First-principles data

According to r2SCAN+rVV10, the reaction [C7H17NO2Si]H* + Hf(NMe2)4 → [C7H17NO2Si]Hf(NMe2)3* + HNMe2 (Hf(NMe2)4 = tetrakis(dimethylamido)hafnium) at a full inhibitor layer of (3-aminopropyl)triethoxysilane (bound by APTES + H* → SiC7H18NO2* + C2H6O; 1.4 per nm²) on amorphous SiO2 with 4.1 OH/nm² (surface cell area 1.45 nm²) (remark: not checked against measurements; a higher saddle may lie on the way; one patch of a glass that a learned potential made; the slab has a lower form) has a TS energy relative to separated reactants of -0.24 eV and an activation energy from the adsorbed state of 0.51 eV.